- (11-20) intermetallic NiCu2Al surface in R3m, 5.2 Å thick layer: PET-OMat-S (machine-learned potential) surface energy per unit area 1.53 J m-2
- rubidium nickel indium chloride (RbNiInCl6) in P312, (11-20)-oriented surface, 6.3 Å thick layer: r2SCAN+rVV10 (remark: doubtful: it includes the strain energy of another functional's geometry) surface energy per unit area 0.27 J m-2
- (110) intermetallic Y2ZnIn surface in P4/mmm, 10.1 Å thick layer: DFT-PBEsol surface energy per unit area 1.14 J m-2
- (101) intermetallic La2Cu2Ga surface in P4/mbm, 5.2 Å thick layer: optB86b-vdW (remark: doubtful: it includes the strain energy of another functional's geometry) surface energy per unit area 1.14 J m-2
- GdFe2B2 in I4/mmm, (101) surface, 6.7 Å film: DFT-PBEsol surface energy per unit area 2.46 J m-2
- PdSn in P63/mmc, (10-10) surface, 10.6 Å film: DFT-PBEsol surface energy per unit area 1.06 J m-2
- CoPt4Ni in P4/mmm, (101) surface, 10.5 Å film: PET-OMat-S (machine-learned potential) surface energy per unit area 2.39 J m-2
- (100) intermetallic CoPdNi surface in C2/m, 15.9 Å thick layer: EAM (force field) surface energy per unit area 1.67 J m-2
- (001) intermetallic IrNi surface in I4_1/amd, 11.2 Å thick layer: SevenNet-0 (machine-learned potential) surface energy per unit area 2.36 J m-2
- (001) intermetallic Pd2Ni surface in I4/mmm, 16.3 Å thick layer: WC (remark: doubtful: it includes the strain energy of another functional's geometry) surface energy per unit area 1.78 J m-2
- scandium silver fluoride (ScAgF4) in P2_1/c, (110)-oriented surface, 9.7 Å thick layer: DFT (r2SCAN) surface energy per unit area 0.50 J m-2
- cesium vanadium chloride (CsVCl6) in F-43m, (110)-oriented surface, 10.6 Å thick layer: DFT-PBEsol surface energy per unit area 0.04 J m-2
- (100) intermetallic Zr2Zn3 surface in Fdd2, 9.3 Å thick layer: DFT (r2SCAN) surface energy per unit area 1.84 J m-2
- palladium silver gallium fluoride (PdAg2GaF6) in P-1, (110)-oriented surface, 6.5 Å thick layer: DFT-PBEsol surface energy per unit area 0.48 J m-2
- strontium iridium germanide (Sr2IrGe) in Amm2, (110)-oriented surface, 9.5 Å thick layer: DFT-PBEsol surface energy per unit area 0.82 J m-2
- BaLa2Se3 in P-3m1, (10-10) surface, 7.5 Å film: hybrid DFT (HSE06) (remark: doubtful: it includes the strain energy of another functional's geometry) surface energy per unit area 1.08 J m-2
- (100) intermetallic Ag4Al3 surface in Immm, 7.6 Å thick layer: DFT (r2SCAN) surface energy per unit area 1.03 J m-2
- (110) Ba4P2O surface in Cmce, 16.2 Å thick layer: DFT-PBEsol surface energy per unit area 0.56 J m-2
- (110) intermetallic TiMoSn surface in I4/mmm, 8.9 Å thick layer: SevenNet-0 (machine-learned potential) surface energy per unit area 1.29 J m-2
- (100) intermetallic Ag4Zn2Ga5 surface in C2/m, 9.5 Å thick layer: DFT (r2SCAN) surface energy per unit area 0.54 J m-2
- radium thallium tantalum oxide (Ra2TlTaO6) in Fm-3m, (110)-oriented surface, 9.0 Å thick layer: r2SCAN+D3(BJ) (remark: doubtful: it includes the strain energy of another functional's geometry) surface energy per unit area 1.35 J m-2
- lanthanum manganese nitride (La3Mn2N5) in Immm, (010)-oriented surface, 7.5 Å thick layer: hybrid DFT (HSE06) (remark: not the ground state; doubtful: it includes the strain energy of another functional's geometry) surface energy per unit area 1.13 J m-2
- rubidium gallium phosphide (RbGaP) in C2/m, (010)-oriented surface, 5.9 Å thick layer: DFT-PBEsol surface energy per unit area 0.43 J m-2
- (110) intermetallic HfTiMoCu surface in P4mm, 4.6 Å thick layer: r2SCAN+SOC surface energy per unit area 2.04 J m-2